Task: estimate the r²SCAN result for an ordered alloy with Si substituting for 1 of 8 N atoms in AlN (aluminum nitride) (P63mc) (wurtzite phase, neutral Al8N7Si cell with P3m1 symmetry, sheared on the (10-10) plane in the [-12-10] direction, all other stresses relaxed to zero).
Answer: bond distance r_Al–N (bond with the largest elongation, shear strain 17.5%) 2.034 Å, bond distance r_Al–N (bond with the largest elongation, shear strain 21%) 2.058 Å, bond distance r_Al–N (bond with the largest elongation, shear strain 24.5%) 2.093 Å, bond distance r_Al–N (bond with the largest elongation, shear strain 26.6%) 2.117 Å, bond distance r_Al–N (bond with the largest elongation, shear strain 27.4%) 2.124 Å and bond distance r_Al–N (bond with the largest elongation, shear strain 28%) 2.125 Å